Computed values

Crystal  Space group  Case  Functional  Remark  Result
GaN(0001)–Al2O3 interface structure  -  Ga atom (bonded to 2 N at 1.97 to 2.00 Å, 1 O at 2.19 Å and 1 Al at 2.52 Å; 2.1 Å from the defect's centre; 0.6 Å into the GaN from the interface at the Ga face (0001) of GaN) at an N vacancy (charge +1; 1.5 Å into the GaN from the interface at the Ga face (0001) of GaN) in a stack  HSE06 ΔSCF  atoms' shifts narrowly missed their lab check; one small model of the interface; the glass has partly ordered; includes a wider rearrangement of the stack; atoms move off their sites  Ga 2p binding energy shift with respect to the same atom without the defect 0.19 eV
a-Al2O3 on a-In3GaZn2O8  -  Ga atom (bonded to 4 O at 1.81 to 1.86 Å; 3.4 Å from the defect's centre; 0.2 Å into the amorphous In3GaZn2O8 from the interface) at an O vacancy with added NH (charge +6; 0.6 Å into the amorphous In3GaZn2O8 from the interface) in a stack  r2SCAN ΔSCF on HSE06 geometries  atoms' shifts narrowly missed their lab check; one small model of the interface; includes a wider rearrangement of the stack; an unsure alignment; atoms move off their sites; the passivant doesn't stay bonded at the defect  Ga 2p binding energy shift with respect to the same atom without the defect 0.67 eV
amorphous GaZnO_x (Ga/Zn = 1/2)  -  Ga atom (with a share of the trapped electrons; neighbours O at 1.86, 1.87 and 1.92 Å; nearest metal Ga at 2.62 Å; 1.56 Å from the defect) at an O vacancy (charge 0; the missing O was bonded to 3 Ga and 1 Zn; nearest metals Ga at 1.6 Å, Ga at 1.7 Å, Ga at 2.1 Å, Zn at 2.4 Å and Ga at 3.1 Å)  r2SCAN ΔSCF  not checked against measurements; a learned potential made the glass  core-electron binding energy shift ΔCEBE of Ga 2p from the Ga mean in the defect-free film -0.26 eV
a-HfO2 on a-In3GaZn2O8  -  Ga atom (bonded to 4 O at 1.85 to 1.87 Å; 3.8 Å from the defect's centre; 3.6 Å into the amorphous In3GaZn2O8 from the interface) at an O vacancy with added 2 H (charge +2; 1.3 Å into the amorphous In3GaZn2O8 from the interface) in a stack  HSE06 ΔSCF  atoms' shifts narrowly missed their lab check; one small model of the interface  ΔBE(Ga 2p) vs. the interior mean of defect-free amorphous In3GaZn2O8 0.87 eV
β-gallium oxide  C2/m, no. 12  H–In defect pair (H_{i}–In_{Ga}), charge +1, on the Ga site with 6 O at 1.94 to 2.07 Å, atom: Ga with 4 O at 1.81 to 1.93 Å, 2.3 Å from the defect  PBEsol ΔSCF on r2SCAN geometries  such values missed their lab check, which had only other elements  Ga 2p binding energy shift with respect to the corresponding site in the pristine bulk 0.75 eV; Ga 2p XPS chemical shift vs. the mean of all gallium sites in the defect-free crystal 0.82 eV
amorphous GaZnO_x (Ga/Zn = 1/1)  -  Ga atom (with a share of the trapped electrons; neighbours O at 1.83, 1.90 and 1.91 Å; nearest metal Ga at 2.43 Å; 1.72 Å from the defect) at an O vacancy (charge 0; the missing O was bonded to 2 Ga and 1 Zn; nearest metals Ga at 1.2 Å, Ga at 1.7 Å, Zn at 2.7 Å, Ga at 3.1 Å and Zn at 3.3 Å)  r2SCAN ΔSCF  not checked against measurements; a learned potential made the glass  core-electron binding energy shift ΔCEBE of Ga 2p from the Ga mean in the defect-free film -0.33 eV
a-In–Ga–Zn–O with cation ratio In:Ga:Zn = 1:3:2  -  Ga atom (neighbours O at 1.83, 1.84, 1.85 and 1.85 Å; nearest metal Zn at 2.90 Å; 2.33 Å from the defect) at an O vacancy (charge +2; the missing O was bonded to 1 In, 2 Ga and 1 Zn; nearest metals In at 2.0 Å, Ga at 2.3 Å, Zn at 2.4 Å, Ga at 2.4 Å and In at 2.7 Å)  LAK ΔSCF on r2SCAN geometries  not checked against measurements; a learned potential made the glass; includes a lasting rearrangement of the glass; without the cell's charged background, about 0.2 eV higher per unit of positive charge  core-electron binding energy shift ΔCEBE of Ga 2p from the Ga mean in the defect-free film 0.18 eV
non-crystalline InGaZnO4 formed by cooling at 3 kelvin per picosecond  -  Ga atom (with a share of the trapped electrons; neighbours O at 1.91, 1.93 and 1.97 Å; nearest metal Zn at 2.42 Å; 3.77 Å from the defect) at interstitial H (charge -1; as a hydroxyl; nearest metals Zn at 2.5 Å, In at 2.6 Å, In at 2.7 Å, In at 2.7 Å and In at 2.7 Å)  LAK ΔSCF on r2SCAN geometries  not checked against measurements; a learned potential made the glass; metals trap two of the electrons, and in HSE06 such forms are almost never as stable as charge +1; includes a lasting rearrangement of the glass; without the cell's charged background, about 0.2 eV higher per unit of positive charge  core-electron binding energy shift ΔCEBE of Ga 2p from the Ga mean in the defect-free film -0.62 eV
amorphous GaZnO_x (Ga/Zn = 2/1)  -  Ga atom (with a share of the trapped electrons; neighbours O at 1.86, 1.87 and 1.92 Å; nearest metal Ga at 2.43 Å; 2.77 Å from the defect) at an O vacancy (charge 0; the missing O was bonded to 3 Ga; nearest metals Ga at 1.4 Å, Ga at 2.2 Å, Ga at 2.8 Å, Zn at 3.3 Å and Ga at 3.3 Å)  HSE06 ΔSCF on r2SCAN geometries  not checked against measurements; a learned potential made the glass  core-electron binding energy shift ΔCEBE of Ga 2p from the Ga mean in the defect-free film -0.74 eV
Al0.25Ga0.75N grown pseudomorphically on GaN(0001)  -  Ga atom (bonded to 3 N at 1.86 to 1.87 Å; 2.4 Å from the defect's centre; 6.0 Å into the Al0.25Ga0.75N from the interface at the N face (000-1) of GaN) at an N vacancy (charge +3; 6.1 Å into the Al0.25Ga0.75N from the interface at the Ga face (0001) of GaN) in a stack  HSE06 ΔSCF  atoms' shifts narrowly missed their lab check; one small model of the interface; the alloy is an ordered stand-in; includes this model's interface dipole  Ga 2p BE shift (reference: mean line position inside defect-free GaN) 2.03 eV
GaN(1-100)–SiO2 interface structure  -  Ga atom (bonded to 2 N at 1.89 to 1.94 Å and 1 Ga at 2.46 Å; 2.8 Å from the defect's centre; 1.9 Å into the GaN from the interface) at an N vacancy with added 2 H (charge +3; 0.3 Å into the amorphous SiO2 from the interface) in a stack  r2SCAN ΔSCF on HSE06 geometries  atoms' shifts narrowly missed their lab check; one small model of the interface; atoms move off their sites; the passivant doesn't stay bonded at the defect; a lower structure may be missing; a final state kept from drawing electrons into an empty level  Ga 2p BE shift (reference: mean line position inside defect-free GaN) 1.55 eV
a-In–Ga–Zn–O with cation ratio In:Ga:Zn = 3:2:1  -  metal with a share of the trapped electrons at interstitial H (charge -1; with two electrons trapped on metals)  HSE06 ΔSCF on r2SCAN geometries  not checked against measurements; a learned potential made the glass; without the cell's charged background, about 0.2 eV higher per unit of positive charge; most sites may ionize in a larger cell; some sites aren't minima in HSE06; some sites include a lasting rearrangement of the glass; most sites are probably less stable than at charge +1  average Ga 2p chemical shift at 5 gallium sites from the mean gallium binding energy in the defect-free film -0.87 eV; minimum Ga 2p core-level shift (CLS) across 5 Ga sites, referenced to the mean Ga binding energy in the defect-free film -1.56 eV; Ga 2p BE shift vs. the defect-free film's Ga mean (highest of 5 sites occupied by Ga) -0.44 eV
amorphous InGaO_x (In/Ga = 1/5)  -  Ga atom (neighbours O at 1.83, 1.90, 2.12 and 2.24 Å; H at 1.58 Å; nearest metal Ga at 2.88 Å; 1.58 Å from the defect) at an O vacancy holding two H (charge +2; as one H on metal and a hydroxyl; the missing O was bonded to 3 Ga; nearest metals Ga at 1.9 Å, Ga at 2.2 Å, Ga at 2.3 Å, In at 3.5 Å and Ga at 3.7 Å)  HSE06 ΔSCF on r2SCAN geometries  not checked against measurements; a learned potential made the glass; without the cell's charged background, about 0.2 eV higher per unit of positive charge  core-electron binding energy shift ΔCEBE of Ga 2p from the Ga mean in the defect-free film 0.17 eV
a-In–Ga–Zn–O with cation ratio In:Ga:Zn = 2:3:1  -  Ga atom (neighbours O at 1.86, 1.89, 2.01 and 2.17 Å; H at 1.62 Å; nearest metal In at 3.28 Å; 1.62 Å from the defect) at an O vacancy holding one H (charge -1; as H on metal; the missing O was bonded to 2 In and 2 Ga; nearest metals Ga at 1.8 Å, In at 2.4 Å, Ga at 2.5 Å, In at 3.1 Å and In at 3.3 Å)  HSE06 ΔSCF on r2SCAN geometries  not checked against measurements; a learned potential made the glass; it may ionize in a larger cell; metals trap two of the electrons, and in HSE06 such forms are almost never as stable as charge +1; without the cell's charged background, about 0.2 eV higher per unit of positive charge  core-electron binding energy shift ΔCEBE of Ga 2p from the Ga mean in the defect-free film 0.15 eV
a-Al2O3 on a-InGaZnO4  -  Ga atom (bonded to 4 O at 1.80 to 1.94 Å; bonded to the added O; 5.4 Å into the amorphous InGaZnO4 from the interface) at interstitial O (charge 0; 5.3 Å into the amorphous InGaZnO4 from the interface) in a stack  HSE06 ΔSCF  atoms' shifts narrowly missed their lab check; one small model of the interface; includes a wider rearrangement of the stack  Ga 2p binding energy shift with respect to the same atom without the defect 0.14 eV
Al0.25Ga0.75N(0001)–Al2O3 interface structure  -  Ga atom (bonded to 3 N at 1.92 to 1.95 Å and 1 S at 2.26 Å; bonded to the added S; 1.7 Å into the Al0.25Ga0.75N from the interface at the N face (000-1) of Al0.25Ga0.75N) at an N dangling bond (backed by two Ga and one Al) with S in place of the N (charge 0; 0.6 Å into the Al0.25Ga0.75N from the interface at the N face (000-1) of Al0.25Ga0.75N) in a stack  r2SCAN ΔSCF on HSE06 geometries  atoms' shifts narrowly missed their lab check; one small model of the interface; the glass has partly ordered  Ga 2p binding energy shift with respect to the same atom without the defect 0.07 eV
4H-silicon carbide  -  N–Ga defect pair (NC–GaSi), 4H polytype, charge 0, on the Si site with 4 C at 1.89 to 1.90 Å and the C site with 4 Si at 1.88 to 1.90 Å, atom: Ga with 3 C at 1.97 Å and 1 N at 2.09 Å, part of the defect  PBEsol ΔSCF on r2SCAN geometries  such values missed their lab check, which had only other elements  ΔEB(Ga 2p) relative to Ga_Si (q = -1) 0.90 eV
amorphous In-Ga oxide (In:Ga = 1:1)  -  Ga atom (neighbours O at 1.81, 1.87, 1.99 and 2.08 Å; H at 1.59 Å; nearest metal Ga at 3.04 Å; 1.58 Å from the defect) at an O vacancy with one H 3.2 Å away (charge -1; as H on metal; the missing O was bonded to 3 In and 1 Ga; the metals nearest to the vacant site are Ga at 1.7 Å, In at 1.8 Å, In at 2.5 Å, Ga at 3.6 Å and Ga at 3.7 Å)  LAK ΔSCF on r2SCAN geometries  not checked against measurements; a learned potential made the glass; metals trap two of the electrons, and in HSE06 such forms are almost never as stable as charge +1; without the cell's charged background, about 0.2 eV higher per unit of positive charge  core-electron binding energy shift ΔCEBE of Ga 2p from the Ga mean in the defect-free film -0.16 eV
amorphous Ga-Zn oxide (Ga:Zn = 5:1)  -  Ga atom (with a share of the trapped electrons; neighbours O at 1.90, 1.93 and 1.95 Å; nearest metal Ga at 2.41 Å; 3.92 Å from the defect) at interstitial H (charge -1; as a hydroxyl; nearest metals Zn at 2.5 Å, Ga at 2.5 Å, Ga at 2.6 Å, Ga at 2.6 Å and Ga at 2.8 Å)  r2SCAN ΔSCF  not checked against measurements; a learned potential made the glass; metals trap two of the electrons; without the cell's charged background, about 0.2 eV higher per unit of positive charge  core-electron binding energy shift ΔCEBE of Ga 2p from the Ga mean in the defect-free film -0.32 eV
a-Al2O3 on (-201)-oriented β-Ga2O3  -  Ga atom (bonded to 5 O at 1.83 to 2.17 Å; 3.6 Å from the defect's centre; 0.2 Å into the β-Ga2O3 from the interface) at interstitial H (charge +1; 0.5 Å into the amorphous Al2O3 from the interface) in a stack  r2SCAN ΔSCF on HSE06 geometries  atoms' shifts narrowly missed their lab check; one small model of the interface; the glass has partly ordered  shift in Ga 2p binding energy relative to the average Ga 2p line in pristine β-Ga2O3 0.53 eV
zinc-blende GaAs  F-43m  Ir on Ga's site, charge +2, atom: Ga with 4 As at 2.44 to 2.52 Å, 4.0 Å from the defect  HSE06 ΔSCF on r2SCAN geometries  such values missed their lab check, which had only other elements; one k-point can split like atoms by about 0.3 eV  Ga 2p core-level shift relative to the perfect crystal 0.40 eV
wurtzite gallium nitride  P6_3mc, no. 186  H–Sc defect pair (H_{i}–Sc_{Ga}), charge -1, atom: Ga with 1 H at 1.85 Å and 4 N at 1.95 to 2.02 Å, 1.9 Å from the defect  PBEsol ΔSCF on r2SCAN geometries  such values missed their lab check, which had only other elements  Ga 2p core-level shift relative to the perfect crystal -0.70 eV
a-In–Ga–Zn–O with cation ratio In:Ga:Zn = 1:1:2  -  Ga atom (with a share of the trapped electrons; neighbours O at 1.94, 1.98 and 2.00 Å; nearest metal Zn at 2.49 Å; 4.29 Å from the defect) at interstitial H (charge -1; as a hydroxyl; nearest metals Zn at 2.4 Å, Zn at 2.5 Å, Zn at 2.6 Å, Zn at 2.7 Å and In at 2.8 Å)  r2SCAN ΔSCF  not checked against measurements; a learned potential made the glass; it may ionize in a larger cell; metals trap two of the electrons, and in HSE06 such forms are almost never as stable as charge +1; without the cell's charged background, about 0.2 eV higher per unit of positive charge  core-electron binding energy shift ΔCEBE of Ga 2p from the Ga mean in the defect-free film -0.69 eV
amorphous InGaO_x (In/Ga = 2/1)  -  Ga atom (neighbours O at 1.83, 1.91 and 1.92 Å; H at 1.53 Å; nearest metal Ga at 3.16 Å; 1.53 Å from the defect) at an O vacancy with one H 4.1 Å away (charge -1; as H on metal; the missing O was bonded to 1 In and 2 Ga; the metals nearest to the vacant site are In at 1.6 Å, In at 1.6 Å, In at 2.9 Å, In at 3.2 Å and Ga at 3.5 Å)  r2SCAN ΔSCF  not checked against measurements; a learned potential made the glass; metals trap two of the electrons, and in HSE06 such forms are almost never as stable as charge +1; without the cell's charged background, about 0.2 eV higher per unit of positive charge  core-electron binding energy shift ΔCEBE of Ga 2p from the Ga mean in the defect-free film -0.35 eV